Task: estimate the PBEsol result for Zn_Ti⁰ (site 3 of 3) in Ti5Ru4Zn (space group #123) (40-atom supercell, elemental reference states).
Answer: formation energy 0.97 eV

Q: What does MACE-MPA-0 (machine-learned potential) give for PdAuIn2 (space group #164)?
A: The lowest zone-center optical phonon frequency (negative if imaginary) is 75.84 cm-1.

Q: What does PET-OMat-S+D3(BJ) (machine-learned potential) give for Hf2PtSe4TeS (space group Cm)?
A: The E_f is -0.98 eV atom⁻¹.

Q: What does HSE06 give for Hf5Te4(101) (space group #87) (10.5 Å thick layer)?
A: The theoretical Eg is 0.00 eV.

Q: What does mBEEF give for a neutral Se vacancy (site 3 of 3) in Hf2Sn2S5Se3 (space group Pm) (24-atom cell, from the pure elements) (remark: doubtful: it includes the strain energy of another functional's geometry)?
A: The formation energy is 3.58 eV.

Task: estimate the HSE06 result for Cd_Lu (site 1 of 2) in LuBi3O6 (space group #148) (substitution level 1/4).
Answer: theoretical widest band gap in the vicinity of the Fermi level 2.973 eV, theoretical occupied-unoccupied gap 0.000 eV, net spin magnetisation per cell 1 μB and highest spin moment of any atom 0.053 μB

Q: What does PBEsol give for SrSn5 (space group Immm)?
A: The lowest zone-center optical phonon frequency (negative if imaginary) is 45.74 cm-1.

Task: estimate the r2SCAN+D3(BJ) result for N substituting for C (site 3 of 3) in Hf4NbC5 (space group R-3m) (1 in 20).
Answer: electronic DOS in a window of about ±0.4 eV centered on the Fermi energy 0.197 states/eV per atom

Task: estimate the HSE06 result for Ag2SbTe2Se (space group #36).
Answer: electronic DOS in a window of about ±0.4 eV centered on the Fermi energy 0.541 states/eV per atom

Q: What does PBEsol give for Mg4Sc5Rh(101) (space group #123) (9.6 Å thick layer) (remark: doubtful)?
A: The electronic DOS in a window of about ±0.2 eV centered on the Fermi energy is 1.428 states/eV per atom.

Q: What does rVV10 give for MgScNi4 (space group F-43m)?
A: The electronic DOS in a window of about ±0.4 eV centered on the Fermi energy is 0.827 states/eV per atom.

Task: estimate the r2SCAN result for Se_Bi (site 3 of 4) in MgBi4O8 (space group #1) (substitution level 1/8).
Answer: substitution energy E_sub 0.74 eV